wurtzite zinc oxide (No. 186), Sn_{Zn} / r²SCAN / ε(2+/1+) − Ev: 1.24 eV